MoO2(CH3)Cl/Mo(110) / rev-vdW-DF2 / shortest bond from adsorbate Mo to surface Mo: 2.48 Å / shortest bond from adsorbate C to surface Mo: 2.54 Å / shortest bond from adsorbate H to surface Mo: 2.13 Å / shortest bond from adsorbate Cl to surface Mo: 2.71 Å / shortest bond from adsorbate O to surface Mo: 2.09 Å / Mo-C bond length within the adsorbate: 2.17 Å
Mo(NH3)F3 adsorbate on the mixed molybdenum/nitrogen termination of beta-Mo2N(001) / rev-vdW-DF2 / shortest bond from adsorbate Mo to surface Mo: 2.31 Å / shortest bond from adsorbate F to surface Mo: 2.04 Å / longest Mo-F bond length within the adsorbate: 2.38 Å / Mo-N bond length within the adsorbate: 2.25 Å / N-H bond length within the adsorbate: 1.02 Å